According to DFT (r2SCAN), SnP2N4 [Cmm2, orthorhombic] has a rms displacement along one axis at 0 K (Sn) of 0.036 Å, a rms displacement along one axis at 0 K (P) of 0.037 Å and a rms displacement along one axis at 0 K (N) of 0.052 Å.

At the DFT (r2SCAN) level, BaBiBO4 [P2_1/m, monoclinic] shows a rms displacement along one axis at 0 K (Ba) of 0.038 Å, a rms displacement along one axis at 0 K (Bi) of 0.034 Å, a rms displacement along one axis at 0 K (B) of 0.054 Å and a rms displacement along one axis at 0 K (O) of 0.059 Å.

At the r2SCAN+rVV10 level, RbVSe2 [Fddd, orthorhombic] shows a rms displacement along one axis at 0 K (Rb) of 0.058 Å, a rms displacement along one axis at 0 K (V) of 0.048 Å and a rms displacement along one axis at 0 K (Se) of 0.051 Å.

According to r2SCAN+rVV10, AuAlTe2 [Ibam, orthorhombic] has a rms displacement along one axis at 0 K (Au) of 0.048 Å, a rms displacement along one axis at 0 K (Al) of 0.056 Å and a rms displacement along one axis at 0 K (Te) of 0.042 Å.

At the DFT (r2SCAN) level, MgInF5 [C2/c, monoclinic] shows a rms displacement along one axis at 0 K (Mg) of 0.049 Å, a rms displacement along one axis at 0 K (In) of 0.034 Å and a rms displacement along one axis at 0 K (F) of 0.067 Å.

According to DFT (r2SCAN), sillimanite (Al2SiO5) has a rms displacement along one axis at 0 K (Al) of 0.042 Å, a rms displacement along one axis at 0 K (Si) of 0.039 Å and a rms displacement along one axis at 0 K (O) of 0.053 Å.

At the DFT (r2SCAN) level, Y3Mg7Ru [P6_3/mmc, hexagonal] shows a rms displacement along one axis at 0 K (Y) of 0.043 Å, a rms displacement along one axis at 0 K (Mg) of 0.067 Å and a rms displacement along one axis at 0 K (Ru) of 0.039 Å.

At the r2SCAN+rVV10 level, BaAs2P [C2/m, monoclinic] shows a rms displacement along one axis at 0 K (Ba) of 0.041 Å, a rms displacement along one axis at 0 K (As) of 0.045 Å and a rms displacement along one axis at 0 K (P) of 0.051 Å.

According to r2SCAN+rVV10, TlHgAsS3 [Cmce, orthorhombic] has a rms displacement along one axis at 0 K (Tl) of 0.048 Å, a rms displacement along one axis at 0 K (Hg) of 0.047 Å, a rms displacement along one axis at 0 K (As) of 0.047 Å and a rms displacement along one axis at 0 K (S) of 0.058 Å.

According to DFT (r2SCAN), Ta5N6 [P6_3/mcm, hexagonal] has a rms displacement along one axis at 0 K (Ta) of 0.026 Å and a rms displacement along one axis at 0 K (N) of 0.048 Å.

At the DFT (r2SCAN) level, RuTe2 [Pa-3] shows a rms displacement along one axis at 0 K (Ru) of 0.031 Å and a rms displacement along one axis at 0 K (Te) of 0.031 Å.

At the DFT (r2SCAN) level, Ca4SiN4 [P2_1/c, monoclinic] shows a rms displacement along one axis at 0 K (Ca) of 0.048 Å, a rms displacement along one axis at 0 K (Si) of 0.042 Å and a rms displacement along one axis at 0 K (N) of 0.058 Å.